Computed values

r²SCAN run on rock-salt AgCl (Fm-3m), (001) surface, 22.2 Å film finished: electron affinity = 4.2 eV [experiment: AgCl (Fm-3m): electron affinity = 3 eV]